DFT results

HSE06@PBE run on ordered Ga0.5Al0.5P, (11-20) slab, approximately 8 Å thick, {110} in cubic notation, with nitrogen replacing the outermost phosphorus finished: computed smallest valence-to-conduction band gap at the same k-point = 0.997 eV